Relaxed structures from a DFT study of Sn on Se's site in MgZn3Se4 (P-43m)

They can include metastable forms and reference structures, such as a clean host or a free molecule. Learned potentials proposed many of the starting structures, and made any amorphous part.

A periodic cell (Mg6Se23SnZn18, charge +2), relaxed in r2SCAN with forces of up to 0.18 eV/Å left:
48
Lattice="-5.7376 -5.7376 5.7376 -5.7376 5.7376 5.7376 -5.7376 0 -11.4751" pbc="T T T"
Se -10.054 -1.562 -7.142
Se -7.497 1.352 -7.049
Zn -8.351 -2.743 -5.764
Mg -5.632 0.139 -5.845
Zn -8.805 2.865 -5.673
Se -6.992 -1.301 -4.325
Se -10.094 1.427 -4.248
Sn -9.725 -3.652 -3.709
Zn -8.484 0.094 -2.98
Zn -2.882 -0.009 -2.904
Zn -11.531 2.821 -2.894
Zn -12.037 -3.024 -2.775
Se -7.297 -4.227 -1.686
Se -9.933 -1.577 -1.733
Se -4.263 -1.485 -1.505
Se -12.957 1.443 -1.493
Se -7.172 1.501 -1.506
Se -10.031 4.216 -1.491
Mg -11.425 -0.051 -0.149
Mg -5.73 -0.001 -0.051
Zn -8.577 -2.827 -0.018
Zn -8.574 2.829 0.009
Se -12.879 -1.558 1.324
Se -9.932 -4.23 1.416
Se -7.193 -1.453 1.424
Se -9.993 1.392 1.375
Se -7.218 4.288 1.431
Se -1.571 -1.496 1.541
Se -4.325 1.478 1.461
Zn -11.364 2.9 2.722
Zn -11.407 -2.908 2.829
Zn -5.764 -2.872 2.84
Zn -8.603 -0.012 2.847
Zn -3.054 -0.051 2.873
Zn -5.778 2.876 2.852
Zn -13.965 -0.514 3.121
Se -7.284 -4.204 4.248
Se -10.049 -1.437 4.226
Se -7.225 1.465 4.251
Mg -6.105 5.526 5.544
Zn -8.711 -2.846 5.726
Mg -11.531 0.027 5.674
Mg -5.792 -0.03 5.723
Zn -8.638 2.843 5.71
Se -7.327 -1.448 7.208
Se -10.082 1.485 7.154
Zn -8.719 0.066 8.591
Se -10.063 -1.421 10.027

A periodic cell (Mg12Se47SnZn36, charge +2), relaxed in r2SCAN:
96
Lattice="5.7376 11.4751 5.7376 5.7376 5.7376 -11.4751 -5.7376 11.4751 -5.7376" pbc="T T T"
Sn 1.858 19.375 -15.079
Zn 3.126 16.654 -14.004
Se 4.252 12.891 -12.879
Se 1.38 15.61 -12.849
Zn 2.829 20.117 -11.48
Mg 5.771 11.443 -11.425
Zn 2.879 14.261 -11.37
Mg -0.024 17.183 -11.402
Se 4.292 15.779 -10.063
Se 4.265 21.47 -10.051
Se 4.254 9.943 -9.966
Se 1.45 12.896 -9.963
Se -1.482 15.703 -9.969
Se 1.479 18.697 -10.045
Se 7.204 24.376 -9.992
Zn 2.839 11.449 -8.559
Zn -2.844 11.542 -8.59
Zn 0.034 14.358 -8.587
Zn 5.774 14.384 -8.641
Zn 2.926 17.245 -8.638
Zn 5.726 20.081 -8.623
Zn 2.851 22.928 -8.636
Zn 8.606 22.908 -8.584
Zn 5.698 25.714 -8.622
Zn 5.206 8.297 -8.464
Se 7.329 9.977 -7.452
Se 4.295 12.955 -7.273
Se 1.532 15.771 -7.255
Se 1.433 9.994 -7.177
Se -1.435 12.98 -7.171
Se 7.217 15.767 -7.211
Se 4.273 18.708 -7.212
Se 9.975 18.73 -7.213
Se 1.469 21.479 -7.228
Se 7.182 21.468 -7.206
Se 4.226 24.38 -7.208
Se 3.973 7.029 -6.958
Mg 11.17 16.954 -5.957
Mg 5.735 11.425 -5.87
Mg 0.181 17.4 -5.862
Zn 2.913 14.361 -5.786
Mg 5.722 17.219 -5.752
Mg 0.003 11.496 -5.718
Zn 8.566 14.339 -5.726
Zn -2.599 14.544 -5.719
Zn 2.908 20.144 -5.743
Zn 8.543 20.077 -5.717
Mg 5.727 22.948 -5.741
Zn 2.709 8.635 -5.597
Se -1.435 9.911 -4.299
Se 4.284 10.013 -4.331
Se 1.517 12.948 -4.314
Se 7.181 12.871 -4.344
Se 4.279 15.732 -4.288
Se -1.211 16 -4.312
Se 1.407 7.141 -4.198
Se 9.952 15.722 -4.184
Se 7.166 18.675 -4.25
Se 1.554 18.761 -4.247
Se 4.274 21.524 -4.236
Zn 0.13 14.446 -3.002
Zn 0.051 2.883 -2.85
Zn 5.741 8.634 -2.908
Zn 2.896 11.47 -2.906
Zn 5.709 14.272 -2.922
Zn 2.882 17.193 -2.889
Zn -2.707 17.38 -2.944
Zn 0.054 20.129 -2.88
Zn 5.702 20.087 -2.857
Zn 2.894 5.731 -2.831
Zn -0.002 8.519 -2.792
Zn 8.444 17.15 -2.834
Se -1.62 13 -1.72
Se 4.274 7.265 -1.503
Se 1.459 10.03 -1.511
Se 4.266 12.913 -1.481
Se 7.127 15.643 -1.46
Se 1.501 15.732 -1.458
Se 4.273 18.648 -1.467
Se 1.513 4.251 -1.411
Se -1.405 18.766 -1.433
Se 1.527 21.517 -1.422
Mg -0.009 11.515 -0.077
Zn 2.886 8.664 -0.016
Mg 5.752 11.473 -0.013
Zn 2.903 14.326 0
Zn 8.59 14.322 0.009
Mg 0.008 17.198 -0.022
Mg 5.717 17.167 0.01
Zn 2.848 19.985 -0.012
Se 1.501 7.247 1.44
Se 1.438 12.954 1.424
Se 4.287 10.029 1.475
Se 7.203 12.937 1.483
Se 4.271 15.715 1.503
Zn 2.845 11.491 2.831

A periodic cell (Mg12Se47SnZn36, charge +4), relaxed in r2SCAN:
96
Lattice="5.7376 11.4751 5.7376 5.7376 5.7376 -11.4751 -5.7376 11.4751 -5.7376" pbc="T T T"
Sn 0.37 17.58 -14.978
Se 4.254 12.951 -12.957
Se 1.369 15.78 -13.036
Se 4.258 18.71 -12.938
Mg 5.71 22.911 -11.48
Mg -0.01 17.208 -11.353
Zn 2.835 20.043 -11.393
Zn 3.04 14.185 -11.285
Se 4.179 10.071 -10.059
Se 1.422 12.96 -10.005
Se 7.193 12.996 -9.997
Se -1.499 15.731 -9.993
Se 4.271 15.788 -9.987
Se 1.459 18.665 -9.962
Se 7.167 18.752 -10.036
Se 4.237 21.474 -10.01
Se 7.203 24.343 -10.001
Zn 2.836 11.564 -8.575
Zn -0.013 14.365 -8.596
Zn 5.745 14.39 -8.589
Zn 0.005 20.06 -8.558
Zn 5.697 20.089 -8.596
Zn 2.861 22.892 -8.567
Zn 8.597 22.886 -8.572
Zn 5.703 25.576 -8.616
Zn 2.847 17.206 -8.547
Zn 5.359 9.13 -8.259
Se 4.325 7.136 -7.296
Se 1.47 10.01 -7.224
Se 7.242 10.043 -7.171
Se -1.478 12.895 -7.228
Se 4.294 12.971 -7.197
Se 1.445 15.725 -7.191
Se 7.252 15.82 -7.201
Se 4.264 18.676 -7.208
Se 1.453 21.466 -7.183
Se 7.173 21.466 -7.186
Se 4.228 24.38 -7.162
Se 10.021 18.702 -7.137
Mg 10.525 16.302 -6.637
Zn -2.551 14.665 -6.073
Zn 8.325 14.08 -5.919
Zn 2.879 20.075 -5.754
Mg 0.017 11.488 -5.725
Mg 5.729 11.513 -5.685
Zn 2.851 14.337 -5.734
Mg 0.004 17.208 -5.723
Mg 5.69 17.21 -5.718
Zn 8.513 20.036 -5.734
Mg 5.71 22.905 -5.702
Zn 2.722 8.79 -5.565
Se 1.492 7.179 -4.276
Se -1.424 9.907 -4.32
Se 1.487 12.919 -4.267
Se 4.246 15.733 -4.272
Se 1.503 18.649 -4.294
Se 4.301 10.006 -4.236
Se 7.189 12.946 -4.183
Se -1.483 15.729 -4.229
Se 9.988 15.739 -4.183
Se 7.133 18.697 -4.25
Se 4.222 21.472 -4.233
Zn 0.117 20.055 -2.955
Zn 0.068 14.325 -2.892
Zn 2.863 17.19 -2.867
Zn 8.372 17.193 -2.866
Zn 2.79 22.942 -2.893
Zn 2.919 5.782 -2.849
Zn 0.075 8.568 -2.835
Zn 2.886 11.488 -2.836
Zn 5.66 14.371 -2.84
Zn 5.663 20.086 -2.83
Zn -2.385 11.075 -2.525
Se 1.44 4.305 -1.493
Se 1.479 10.017 -1.457
Se 1.451 15.746 -1.478
Se -1.443 18.709 -1.487
Se 4.243 18.661 -1.452
Se 4.27 7.222 -1.419
Se 4.26 12.943 -1.443
Se 7.164 15.717 -1.427
Se 1.44 21.493 -1.406
Mg 0.017 5.78 0.011
Zn 2.879 8.643 0.028
Mg 0.028 11.491 0.008
Mg 5.727 11.469 0.007
Zn 8.584 14.333 0.017
Zn 2.872 14.374 -0.016
Mg 5.697 17.206 0.028
Zn 2.808 19.998 -0.007
Se 4.272 10.04 1.544
Se 7.183 12.943 1.466
Se 4.264 15.723 1.503
Zn 2.843 5.793 2.818
Zn 2.844 11.65 2.794
Zn 5.745 14.318 2.861

A periodic cell (Mg6Se23SnZn18, charge +4), relaxed in r2SCAN:
48
Lattice="-5.7376 -5.7376 5.7376 -5.7376 5.7376 5.7376 -5.7376 0 -11.4751" pbc="T T T"
Se -7.278 -1.474 -9.911
Se -7.235 1.431 -7.189
Zn -8.265 -2.359 -6.083
Zn -8.626 2.719 -5.689
Mg -5.746 0.058 -5.649
Se -7.197 -1.45 -4.196
Se -10.032 1.447 -4.226
Zn -11.346 3.002 -2.991
Zn -2.959 0.093 -2.86
Zn -8.598 0.044 -2.837
Zn -5.598 2.778 -2.653
Zn -11.822 -2.531 -2.525
Se -9.969 -1.487 -1.484
Se -7.213 -4.195 -1.439
Se -15.676 -1.44 -1.434
Se -4.269 -1.413 -1.427
Se -12.975 1.423 -1.413
Se -7.247 1.523 -1.442
Se -10.073 4.237 -1.358
Mg -11.289 0.035 0.037
Mg -5.783 0.023 0.015
Zn -8.609 -2.836 0.079
Zn -8.593 2.861 0.105
Sn -14.843 0.443 0.412
Se -13.008 -1.385 1.419
Se -10.047 -4.191 1.483
Se -7.234 -1.423 1.494
Se -4.311 1.525 1.468
Se -7.255 4.362 1.512
Se -9.971 1.496 1.553
Zn -5.937 2.756 2.719
Zn -5.808 -2.835 2.856
Zn -8.588 0.011 2.92
Zn -2.97 0.077 2.85
Zn -11.404 2.887 2.91
Zn -14.009 -0.348 3.394
Se -4.339 -1.413 4.243
Se -7.257 -4.19 4.283
Se -10.018 -1.394 4.322
Se -7.238 1.536 4.336
Mg -6.469 5.116 5.128
Mg -5.762 0.044 5.746
Zn -8.672 -2.84 5.754
Mg -11.497 0.048 5.779
Zn -8.712 2.861 5.793
Se -7.225 -1.451 7.184
Se -10.082 1.515 7.25
Zn -8.634 0.049 8.435

A periodic cell (Mg12Se47SnZn36, charge +4), relaxed in r2SCAN:
96
Lattice="5.7376 11.4751 5.7376 5.7376 5.7376 -11.4751 -5.7376 11.4751 -5.7376" pbc="T T T"
Zn 3.231 16.788 -13.85
Se 1.427 15.625 -12.901
Se 4.253 24.422 -12.91
Mg 0.022 17.21 -11.463
Zn 2.914 14.3 -11.398
Zn 2.836 20.031 -11.426
Se 4.25 10.036 -10.055
Se 1.471 12.906 -9.992
Se -1.477 15.735 -10.013
Se 4.295 15.751 -10.002
Se 1.471 18.641 -9.987
Se 4.252 21.459 -10.035
Zn 0.206 14.539 -8.78
Zn 8.532 17.323 -8.653
Zn 5.737 25.703 -8.654
Zn 2.901 11.508 -8.571
Zn 8.561 11.525 -8.627
Zn 5.775 14.37 -8.604
Zn 2.917 17.223 -8.59
Zn 0.01 20.069 -8.624
Zn 5.721 20.097 -8.615
Zn 2.874 22.914 -8.614
Zn 5.389 8.93 -8.294
Se 4.259 7.156 -7.204
Se 1.51 9.979 -7.244
Se 7.248 9.973 -7.234
Se -1.524 12.87 -7.151
Se 4.327 12.945 -7.215
Se 1.519 15.738 -7.174
Se 7.275 15.757 -7.204
Se 4.295 18.682 -7.211
Se 1.473 21.459 -7.23
Se 7.236 21.46 -7.225
Se 4.284 24.379 -7.228
Zn -2.492 14.867 -6.116
Mg 0.159 11.454 -5.752
Mg 5.754 17.204 -5.757
Zn 2.893 20.102 -5.802
Mg 5.769 22.932 -5.777
Zn 2.91 25.817 -5.814
Zn 2.901 8.631 -5.732
Mg 5.765 11.462 -5.745
Zn 2.952 14.323 -5.73
Mg 0.073 17.25 -5.741
Zn 8.588 20.061 -5.741
Zn 8.53 14.3 -5.638
Sn -3.411 11.842 -5.352
Se -1.521 10.023 -4.36
Se 1.49 7.211 -4.316
Se 4.301 9.994 -4.286
Se 1.533 12.927 -4.285
Se 4.307 15.735 -4.281
Se 10.045 15.72 -4.261
Se 1.546 18.694 -4.263
Se 7.213 18.675 -4.291
Se 4.317 21.45 -4.307
Se 7.188 12.898 -4.237
Se -1.415 15.779 -4.229
Zn -0.185 19.833 -3.104
Zn 2.895 22.944 -3.1
Zn 2.919 5.812 -2.903
Zn 2.941 11.475 -2.885
Zn 0.098 14.301 -2.905
Zn 5.741 14.333 -2.869
Zn 2.91 17.154 -2.878
Zn 8.588 17.216 -2.922
Zn 5.764 20.065 -2.891
Zn 0.219 8.424 -2.68
Se 1.437 4.319 -1.561
Se -1.471 7.205 -1.484
Se 1.506 10.043 -1.468
Se 4.289 12.935 -1.476
Se -1.449 12.958 -1.486
Se 1.484 15.723 -1.498
Se 7.247 15.731 -1.511
Se 4.323 18.638 -1.51
Se 1.587 21.484 -1.474
Se 4.292 7.22 -1.448
Mg 5.763 11.456 -0.051
Mg 0.029 5.771 0.008
Zn 2.901 8.637 0.004
Mg 0.027 11.485 0.025
Zn 2.895 14.334 -0.035
Mg -0.003 17.145 -0.03
Mg 5.782 17.166 -0.027
Zn 2.879 19.833 -0.025
Se 1.49 7.249 1.449
Se 7.232 12.949 1.39
Se 1.452 13.001 1.431
Se 4.299 15.725 1.433
Se 4.284 10.063 1.5
Se 1.478 18.591 1.456
Zn 5.757 14.298 2.769
Zn 2.913 17.143 2.856
Se 4.305 12.98 4.241
Mg 4.948 10.685 4.923

A periodic cell (Mg6Se23SnZn18, charge +4), relaxed in r2SCAN with forces of up to 0.21 eV/Å left:
48
Lattice="-5.7376 -5.7376 5.7376 -5.7376 5.7376 5.7376 -5.7376 0 -11.4751" pbc="T T T"
Se -7.238 -1.483 -9.969
Se -7.306 1.374 -7.183
Zn -8.244 -2.504 -6.34
Mg -5.69 0.045 -5.779
Zn -8.701 2.838 -5.751
Se -7.257 -1.557 -4.255
Se -10.039 1.443 -4.312
Se -4.285 1.396 -4.242
Sn -9.089 -3.373 -3.372
Zn -11.472 2.823 -2.96
Zn -2.842 -0.022 -2.853
Zn -8.614 0.161 -2.887
Zn -5.688 2.819 -2.864
Zn -12.097 -2.512 -2.522
Se -7.262 -4.257 -1.55
Se -12.919 1.381 -1.564
Se -9.998 -1.566 -1.544
Se -4.254 -1.466 -1.468
Se -7.2 1.474 -1.485
Se -10.075 4.165 -1.428
Mg -11.505 0.048 0.044
Mg -5.757 -0.026 -0.032
Zn -8.565 2.822 0.041
Zn -8.618 -2.919 0.19
Se -12.902 -1.568 1.39
Se -7.216 -1.465 1.448
Se -9.951 1.394 1.438
Se -4.336 1.479 1.418
Se -7.228 4.273 1.458
Zn -2.978 0.023 2.749
Zn -5.785 -2.891 2.817
Zn -11.239 2.828 2.843
Zn -5.762 2.854 2.837
Zn -8.566 -0.032 2.897
Zn -13.948 -0.613 3.259
Se -10.029 -1.464 4.224
Se -4.35 -1.432 4.202
Se -7.218 1.486 4.246
Se -7.232 -4.222 4.251
Mg -6.026 5.472 5.46
Zn -8.706 -2.91 5.693
Mg -5.788 0.025 5.705
Zn -8.603 2.85 5.715
Mg -11.408 -0.085 5.799
Se -7.308 -1.436 7.12
Se -10.054 1.52 7.161
Zn -8.729 0.031 8.508
Se -9.988 -1.475 9.967

A periodic cell (Mg12Se47SnZn36, charge +1, atomic moments summing to 0.6 μB), relaxed in r2SCAN:
96
Lattice="5.7376 11.4751 5.7376 5.7376 5.7376 -11.4751 -5.7376 11.4751 -5.7376" pbc="T T T"
Sn 1.649 19.057 -15.326
Zn 0.001 14.336 -14.324
Se 1.482 15.755 -12.951
Se 4.243 12.934 -12.937
Se 4.263 24.39 -12.938
Mg 5.727 11.486 -11.475
Zn 2.856 14.34 -11.473
Mg -0.004 17.216 -11.502
Zn 2.935 19.994 -11.494
Se 4.018 10.16 -10.119
Se 1.386 12.997 -10.03
Se 4.283 15.705 -10.002
Se -1.501 15.767 -10.031
Se 1.481 18.654 -10.032
Se 7.233 18.682 -9.975
Se 4.235 21.475 -10.045
Se 7.185 24.42 -10
Zn 5.067 8.425 -8.917
Zn 2.733 11.568 -8.584
Zn 5.745 14.307 -8.601
Zn -0.037 14.394 -8.625
Zn 2.879 17.188 -8.621
Zn 8.604 17.205 -8.588
Zn 0.02 20.06 -8.625
Zn 5.681 20.059 -8.646
Zn 2.85 22.947 -8.632
Zn 8.58 22.945 -8.602
Se 7.271 9.677 -7.507
Se 7.098 21.51 -7.261
Se 4.087 7.14 -7.154
Se 1.422 10.016 -7.206
Se -1.468 12.946 -7.218
Se 4.291 12.882 -7.22
Se 1.495 15.716 -7.217
Se 7.202 15.725 -7.206
Se 4.245 18.674 -7.214
Se 9.956 18.752 -7.198
Se 1.466 21.475 -7.221
Se 4.226 24.43 -7.224
Mg 5.779 11.278 -5.91
Zn -2.672 14.541 -5.855
Zn 8.568 14.29 -5.751
Mg 5.709 17.192 -5.759
Mg 0.11 17.26 -5.758
Zn 8.441 20.11 -5.798
Zn -2.89 8.616 -5.696
Zn 2.772 8.626 -5.695
Mg -0.016 11.48 -5.721
Zn 2.896 14.307 -5.749
Mg 11.245 17.209 -5.731
Zn 2.86 20.09 -5.742
Mg 5.674 22.965 -5.737
Se 7.154 12.833 -4.369
Se 1.432 7.174 -4.258
Se 4.296 9.964 -4.315
Se 1.505 12.906 -4.283
Se 4.259 15.726 -4.281
Se -1.309 15.772 -4.256
Se 7.147 18.679 -4.278
Se -1.431 9.976 -4.247
Se 9.938 15.708 -4.224
Se 1.488 18.727 -4.219
Se 4.229 21.498 -4.248
Zn -0.004 2.884 -2.878
Zn 2.888 5.771 -2.875
Zn 2.904 11.432 -2.889
Zn 5.709 14.261 -2.934
Zn -2.814 17.177 -2.911
Zn 2.882 17.21 -2.865
Zn 8.473 17.153 -2.859
Zn 5.696 20.087 -2.864
Zn 2.824 22.961 -2.861
Zn 0.009 8.566 -2.837
Zn 0.107 14.299 -2.839
Zn 0 20.107 -2.809
Zn -2.662 11.435 -2.749
Se 1.468 4.296 -1.475
Se 4.307 7.193 -1.465
Se 1.527 9.947 -1.477
Se 4.264 12.906 -1.477
Se 1.509 15.747 -1.452
Se 7.114 15.674 -1.485
Se -1.271 12.899 -1.361
Se 4.241 18.703 -1.449
Se 1.43 21.568 -1.357
Zn 2.915 8.579 0.027
Mg 5.736 11.456 -0.003
Zn 2.886 14.319 0.001
Zn 8.569 14.348 -0.004
Mg 0.009 17.193 0.001
Mg 5.7 17.199 -0.01
Mg 0.128 11.373 0.078
Se 1.491 7.171 1.475
Se 4.28 10.006 1.501
Se 7.18 12.947 1.474
Se 4.249 15.743 1.481

A periodic cell (Mg12Se47SnZn36, charge +1, atomic moments summing to 0.6 μB), relaxed in r2SCAN:
96
Lattice="5.7376 11.4751 5.7376 5.7376 5.7376 -11.4751 -5.7376 11.4751 -5.7376" pbc="T T T"
Sn 1.645 18.918 -15.525
Se 4.279 12.909 -12.927
Se 1.474 15.717 -12.921
Se 4.267 24.433 -12.934
Zn 2.905 14.311 -11.456
Mg -0.001 17.22 -11.473
Zn 2.849 20.084 -11.472
Mg 5.729 22.944 -11.476
Se 4.167 10.064 -10.014
Se 1.461 12.954 -10.034
Se -1.469 15.742 -10.023
Se 4.282 15.742 -10.015
Se 1.468 18.677 -10.014
Se 7.191 18.695 -10.016
Se 4.246 21.485 -10.023
Se 7.194 24.405 -9.995
Zn 0.049 14.387 -8.658
Zn 5.4 8.528 -8.6
Zn -2.86 11.5 -8.642
Zn 2.813 11.519 -8.586
Zn 5.742 14.337 -8.607
Zn 2.879 17.209 -8.62
Zn 8.571 17.23 -8.627
Zn 5.707 20.079 -8.62
Zn 2.848 22.943 -8.613
Zn 8.596 22.937 -8.587
Zn 5.744 25.781 -8.579
Se 7.204 9.918 -7.317
Se -1.365 12.918 -7.3
Se 1.454 10.003 -7.204
Se 4.279 12.937 -7.21
Se 1.489 15.75 -7.216
Se 7.213 15.744 -7.199
Se 4.264 18.677 -7.212
Se 9.96 18.766 -7.22
Se 1.461 21.474 -7.212
Se 7.151 21.491 -7.223
Se 4.239 24.42 -7.208
Se 4.122 7.166 -7.094
Mg 11.082 16.921 -6.025
Zn -2.653 14.366 -5.881
Mg 5.744 11.416 -5.796
Mg 0.046 17.249 -5.759
Zn 2.87 20.083 -5.753
Zn 2.79 8.63 -5.667
Mg 0.022 11.48 -5.734
Zn 2.882 14.337 -5.748
Zn 8.564 14.308 -5.715
Mg 5.722 17.207 -5.741
Zn 8.518 20.125 -5.718
Mg 5.707 22.959 -5.735
Se -1.396 9.927 -4.283
Se 4.271 10.005 -4.28
Se 1.485 12.943 -4.273
Se 7.165 12.908 -4.287
Se 4.259 15.74 -4.273
Se -1.405 15.781 -4.263
Se 1.481 18.704 -4.256
Se 7.171 18.687 -4.262
Se 4.254 21.477 -4.27
Se 1.449 7.165 -4.246
Se 9.949 15.721 -4.184
Zn 0.024 2.905 -2.887
Zn 2.891 5.731 -2.878
Zn 5.733 8.604 -2.881
Zn 2.872 11.463 -2.874
Zn 5.708 14.329 -2.877
Zn 0.06 14.358 -2.877
Zn 2.871 17.212 -2.871
Zn 0.004 20.082 -2.875
Zn 5.709 20.09 -2.853
Zn 0.034 8.539 -2.826
Zn -2.674 11.268 -2.762
Zn 8.508 17.221 -2.824
Se 1.506 4.258 -1.461
Se 4.277 7.206 -1.474
Se 1.477 9.995 -1.47
Se 4.255 12.931 -1.47
Se -1.445 12.96 -1.473
Se 7.156 15.712 -1.456
Se 1.481 15.756 -1.458
Se 4.25 18.68 -1.464
Se 1.501 21.512 -1.435
Mg 0.018 5.707 0.019
Zn 2.88 8.601 -0.004
Mg 0.023 11.458 0.003
Mg 5.73 11.467 -0.01
Zn 2.871 14.338 -0.008
Zn 8.583 14.344 0.005
Mg 5.708 17.207 0.004
Zn 2.86 20.04 0.033
Se 1.475 7.21 1.463
Se 4.265 10.018 1.487
Se 7.183 12.942 1.467
Se 4.249 15.744 1.478
Zn 2.879 5.754 2.851

A periodic cell (Mg6Se23SnZn18, charge +1, atomic moments summing to 0.5 μB), relaxed in r2SCAN:
48
Lattice="-5.7376 -5.7376 5.7376 -5.7376 5.7376 5.7376 -5.7376 0 -11.4751" pbc="T T T"
Se -7.323 1.441 -7.132
Zn -8.407 -2.827 -5.898
Mg -5.729 0.07 -5.728
Zn -8.705 2.847 -5.732
Sn -10.048 -3.996 -4.306
Se -7.169 -1.408 -4.284
Se -10.029 1.437 -4.282
Zn -11.48 2.831 -2.951
Zn -5.724 -2.829 -2.92
Zn -8.622 -0.005 -2.867
Zn -5.714 2.835 -2.857
Zn -2.858 -0.011 -2.843
Zn -11.674 -2.83 -2.7
Se -7.329 -4.228 -1.58
Se -12.9 1.432 -1.584
Se -4.289 -1.471 -1.471
Se -7.231 1.48 -1.478
Se -10.042 -1.426 -1.435
Se -10.085 4.221 -1.447
Zn -8.667 -2.831 0.022
Mg -5.769 -0.004 -0.016
Mg -11.494 0.057 0.004
Zn -8.615 2.842 0.03
Se -12.923 -1.532 1.409
Se -4.301 1.468 1.439
Se -7.228 4.289 1.448
Se -9.975 -4.271 1.491
Se -7.222 -1.477 1.461
Se -1.554 -1.512 1.5
Se -10.017 1.467 1.488
Zn -5.769 2.854 2.826
Zn -5.75 -2.866 2.857
Zn -8.608 -0.009 2.871
Zn -2.928 0.024 2.854
Zn -14.083 -0.412 3.133
Se -4.276 4.243 4.216
Se -7.199 -4.238 4.309
Se -10.037 -1.45 4.261
Se -4.279 -1.481 4.255
Se -7.218 1.472 4.258
Mg -5.906 5.5 5.612
Zn -8.651 -2.842 5.748
Mg -11.544 0.031 5.681
Mg -5.765 -0.02 5.725
Zn -8.652 2.835 5.715
Se -7.26 -1.448 7.211
Se -10.08 1.471 7.167
Zn -8.676 0.026 8.555

A periodic cell (Mg12Se47SnZn36, charge +3, atomic moments summing to 0.5 μB), relaxed in r2SCAN:
96
Lattice="5.7376 11.4751 5.7376 5.7376 5.7376 -11.4751 -5.7376 11.4751 -5.7376" pbc="T T T"
Zn 3.174 16.863 -14.013
Se 4.244 18.706 -12.955
Se 1.419 15.694 -12.933
Se 4.267 24.45 -12.916
Zn 2.88 14.309 -11.453
Zn -2.832 14.374 -11.492
Mg 0.015 17.222 -11.455
Mg 5.731 17.234 -11.472
Zn 2.858 8.59 -11.436
Zn 2.837 20.043 -11.411
Se 4.284 10.04 -10.04
Se 1.477 12.932 -10.017
Se -1.453 15.758 -10.007
Se 4.277 15.751 -10.008
Se 1.457 18.667 -9.976
Se 7.168 18.771 -10.024
Se 4.251 21.482 -10.004
Zn 8.407 17.205 -8.784
Zn 5.727 25.758 -8.656
Zn 2.868 11.518 -8.594
Zn 5.728 14.345 -8.62
Zn 0.058 14.381 -8.638
Zn 2.868 17.198 -8.599
Zn 5.699 20.129 -8.55
Zn 2.877 22.908 -8.542
Zn 5.403 8.899 -8.284
Se -1.403 12.919 -7.284
Se 4.235 7.149 -7.207
Se 1.488 10.002 -7.236
Se 7.231 9.993 -7.205
Se 4.298 12.954 -7.202
Se 1.481 15.744 -7.19
Se 7.293 15.737 -7.156
Se 4.273 18.666 -7.209
Se 1.452 21.455 -7.181
Se 7.25 21.463 -7.193
Se 4.282 24.414 -7.208
Mg 10.219 16.034 -6.879
Zn -2.866 14.356 -6.006
Mg 0.049 11.487 -5.765
Zn 2.878 20.069 -5.763
Zn 2.836 8.607 -5.733
Mg 5.713 11.449 -5.726
Zn 2.877 14.339 -5.738
Mg -0.052 17.147 -5.731
Mg 5.733 17.221 -5.726
Mg 5.746 22.93 -5.737
Zn 8.52 14.173 -5.518
Sn -4.878 12.366 -5.385
Se 1.457 7.213 -4.29
Se -1.443 10.002 -4.31
Se 4.258 9.974 -4.275
Se 1.485 12.936 -4.28
Se -1.581 15.644 -4.311
Se 4.283 15.736 -4.269
Se 10.011 15.729 -4.318
Se 1.493 18.626 -4.29
Se 7.19 18.693 -4.269
Se 4.248 21.462 -4.279
Se 7.12 12.851 -4.163
Zn 0.046 2.925 -2.955
Zn 0.058 19.944 -2.954
Zn 2.896 22.991 -2.951
Zn -2.841 5.731 -2.856
Zn 2.911 5.802 -2.912
Zn 0.047 8.599 -2.856
Zn 5.725 8.602 -2.858
Zn 2.876 11.461 -2.888
Zn 0.003 14.332 -2.936
Zn 2.889 17.171 -2.853
Zn 8.559 17.192 -2.931
Zn 5.713 20.092 -2.859
Zn 5.707 14.37 -2.813
Se 1.448 4.355 -1.549
Se -1.46 7.227 -1.481
Se 1.475 10.03 -1.453
Se 4.254 12.924 -1.463
Se 1.434 15.728 -1.502
Se 7.216 15.758 -1.472
Se 4.227 18.707 -1.467
Se 4.275 7.217 -1.44
Se 1.431 21.649 -1.355
Zn 2.882 14.364 -0.059
Mg 0.033 5.797 -0.012
Zn 2.858 8.606 -0.017
Mg 5.76 11.5 -0.009
Mg 0.01 17.179 0.007
Mg 5.722 17.225 -0.016
Zn 2.838 20.055 0.036
Se 7.223 12.971 1.436
Se 4.251 15.739 1.447
Se 1.488 7.241 1.482
Se 4.302 10.03 1.544
Se 1.472 18.647 1.465
Zn 2.857 5.735 2.82
Se 4.455 12.942 4.389

A periodic cell (Mg6Se23SnZn18, charge +3, atomic moments summing to 0.6 μB), relaxed in r2SCAN with forces of up to 0.16 eV/Å left:
48
Lattice="-5.7376 -5.7376 5.7376 -5.7376 5.7376 5.7376 -5.7376 0 -11.4751" pbc="T T T"
Se -6.966 -1.224 -9.861
Se -7.238 1.489 -7.12
Zn -8.264 -2.491 -6.082
Mg -11.458 0.077 -5.686
Zn -8.632 2.965 -5.667
Mg -5.721 0.055 -5.633
Se -9.958 1.511 -4.255
Se -7.208 -1.449 -4.226
Sn -10.799 -5.063 -3.986
Zn -2.833 0.228 -2.947
Zn -11.729 -2.676 -2.78
Zn -8.595 0.064 -2.838
Zn -11.347 2.844 -2.81
Se -7.19 -4.218 -1.499
Se -10.005 -1.477 -1.546
Se -4.193 -1.37 -1.504
Se -12.902 1.488 -1.492
Se -7.179 1.525 -1.453
Se -15.739 -1.358 -1.384
Se -9.977 4.305 -1.366
Zn -8.602 -2.811 -0.035
Mg -11.389 0.035 -0.016
Mg -5.749 0.017 0.006
Zn -8.496 2.886 0.104
Se -12.842 -1.459 1.437
Se -4.211 1.481 1.405
Se -9.99 -4.162 1.455
Se -7.204 -1.45 1.463
Se -9.95 1.501 1.474
Se -7.14 4.343 1.569
Zn -11.417 2.875 2.829
Zn -5.51 2.911 2.785
Zn -11.422 -2.823 2.916
Zn -5.782 -2.84 2.866
Zn -8.566 0.029 2.853
Zn -2.926 0.102 2.918
Zn -14.093 -0.21 3.015
Se -9.968 -1.397 4.275
Se -4.309 -1.413 4.256
Se -7.112 1.592 4.254
Se -7.101 -4.267 4.362
Mg -6.79 4.681 4.75
Zn -8.924 2.582 5.48
Zn -8.595 -2.836 5.681
Mg -11.476 0.03 5.737
Se -7.279 -1.378 7.17
Se -10.034 1.511 7.246
Zn -8.635 0.051 8.618
